First-principles data

At the DFT-PBEsol level, randomly placed Zr vacancies in Al3Zr in I4/mmm (D023 structure, 12.0 per 100 lattice sites, or 48% of the Zr sites) (remark: a cell changed shape, which a film might not allow) shows a shortest Zr–Zr distance of 3.74 Å, a minimum interatomic distance r_min for Zr-Al pairs of 2.72 Å and a shortest Al–Al distance of 2.61 Å.